* Co3NiO8 [R-3m], two-dimensional structure, 1-layer-thick film: HSE06 (remark: doubtful) EA 7.0 eV
* ordered Sr0.5Ca0.5AgAs [P-3m1], (11-20)-oriented surface, t_film = 6.7 Å: HSE06 EA 3.8 eV
* ordered GaP0.6As0.4 [C2], (100)-oriented surface, t_film = 8.7 Å: HSE06@PBE EA 3.6 eV
* NaO [Cmce], (110) surface, 8.6 Å film: r2SCAN EA 0.9 eV
* ordered Mg0.25Zn0.75O [I4/mmm], (100)-oriented surface, t_film = 6.4 Å: PBEsol EA 3.8 eV
* Tl2MnSiSe4 [I-42m], (100)-oriented surface, t_film = 7.9 Å: vdW-DF-cx (remark: not the ground state) EA 4.9 eV
* PbZnO2 [P4mm], two-dimensional structure, 1-layer-thick film: HSE06@PBE (remark: doubtful) EA 3.2 eV
* ordered Hg0.4Zn0.6Se [Imm2], (100)-oriented surface, t_film = 8.2 Å: r2SCAN EA 4.3 eV
* Ge6SnSe8, two-dimensional structure: r2SCAN EA 4.7 eV
* CsZnInCl6 [P312], (11-20)-oriented surface, t_film = 12.9 Å: HSEsol EA 3.4 eV
* ordered LiBr0.5I0.5 [I-42d], (110)-oriented surface, t_film = 6.4 Å: HSEsol EA 1.7 eV
* double perovskite MgLa2PtO6, (010)-oriented surface, t_film = 5.6 Å: HSE06 EA 4.2 eV